DFT results

We ran r²SCAN on As5Hf5O2 (space group C2/m) (remark: doubtful: it includes the strain energy of another functional's geometry) and found that its ΔH_f is -1.5 eV per atom. When K2AgF3 (space group P-3m1) is calculated with GGA-PBE, the ΔH_f is -2.3 eV per atom. We ran rSCAN on CoNiRu2 (space group P4/mmm) and found that its ΔH_f is 0.3 eV per atom. When Sb2SeTe2 (space group R3m) is calculated with SCAN (remark: doubtful: it includes the strain energy of another functional's geometry), the ΔH_f is -0.1 eV per atom. We ran GGA-PBE on TiMo2C3 (space group P-6m2) and found that its ΔH_f is -0.2 eV per atom. We ran GGA-PBE on B2 RuZr and found that its ΔH_f is -0.7 eV per atom. Measurements on RuZr (Pm-3m) find a formation enthalpy of -150 kJ/mol (calorimetry). When CoFe7 (space group Pmmm) is calculated with vdW-DF-C09 (remark: doubtful: it includes the strain energy of another functional's geometry), the ΔH_f is 0.1 eV per atom. When Ge3Si2Sn (space group Cc) is calculated with PET-OMat-S (machine-learned potential), the ΔH_f is 0.0 eV per atom.